compound; symmetry; method; result
AgMg3Ba2; R-3m; r2SCAN; "nearest neighbours (Mg–Mg) 3.18 Å; nearest neighbours (Mg–Ag) 3.28 Å; nearest neighbours (Ba–Ag) 3.73 Å"
MoTbO4Cl; C2/m; r2SCAN; "electrons per atom (filled shells, Cl 3p) 5.5; band centre from the valence band top (filled shells, Cl 3p) -1.03 eV"
GaTa2; I4/mcm; r2SCAN; formation energy -0.31 eV/atom
Zr4CSb2P; P-3m1; r2SCAN; "states at the Fermi level per eV per atom of its element (Zr 4d) 0.74; states at the Fermi level per eV per atom of its element (C 2p) 0.13; states at the Fermi level per eV per atom of its element (Sb 5s) 0.019; states at the Fermi level per eV per atom of its element (Sb 5p) 0.44; states at the Fermi level per eV per atom of its element (P 3p) 0.12"
U4Na3O12; R-3; r²SCAN+U; "electron density of states mass 30 m_e; effective density of conduction states at 300 K 4.2e+21 per cm³; distance to the next conduction band of its spin 0.03 eV; hole density of states mass 49 m_e; effective density of valence states at 300 K 8.6e+21 per cm³; distance to the next valence band of its spin 0.00 eV"
C16H13FO2S; P-1; r²SCAN+rVV10; "electron mass (at 8° from a) 5.8 m_e; electron mass (at 11° from [1−1−1]) 36 m_e; electron mass (at 22° from the normal to the ac plane) 40 m_e"
Bi5LaO9; Cm; HSE06; calculated band gap 2.14 eV
Zn2NiY; Cmcm; r2SCAN; formation energy -0.42 eV/atom
MnBr4; C2/c; r²SCAN+U+rVV10; magnetic moment 0.60 μB/atom
TiVP2O8; P1; r²SCAN+U; "nearest neighbours (P–O) 1.50 Å; nearest neighbours (Ti–O) 1.86 Å; nearest neighbours (V–O) 1.94 Å"
Sn2ZrSe4; Pbam; r²SCAN+rVV10; volume 28.5 Å³/atom
cubic potassium hexafluoromanganate(IV); -; r²SCAN+U; electron effective mass 5.40 m_e